PBEsol ΔSCF on r2SCAN geometries predicts that substitutional Sn next to substitutional Te (Sn_Si–Te_Si) in c-elemental silicon (charge 0, atom: Te with 3 Si at 2.63 to 2.66 Å and 1 Sn at 2.85 Å, part of the defect) (remark: such values missed their lab check, which had only other elements; one k-point can split like atoms by about 0.3 eV; less sure, as charge may have moved towards the hole) has a Te 3d core-level binding energy shift relative to substitutional Te on the Si site in charge state +2 of -1.21 eV.